{"formula": "saddle-point configuration for an inward P hop at the (Ni,Si)-terminated NiSi(111) surface", "case": "lattice parameters b < a < c, 1.3 P atoms per nm², connecting the favoured on-surface site and the favoured site in the top 2.15 Å", "xc": "rev-vdW-DF2", "remark": "the saddle leads to a state with a displaced host atom", "P height above the topmost atoms of the clean surface [Å]": -1.66, "r(P–nearest Si) [Å]": 2.25, "r(P–nearest Ni) [Å]": 2.28, "Bader net atomic charge Q(P) [e]": -0.95}
{"formula": "interstitial P in the Pt(111) subsurface", "case": "2.1 P/nm², most stable site at depth ≤ 2.15 Å", "xc": "rev-vdW-DF2", "P height above the topmost atoms of the clean surface [Å]": -0.68, "r(P–nearest Pt) [Å]": 2.22, "Bader net atomic charge Q(P) [e]": 0.86}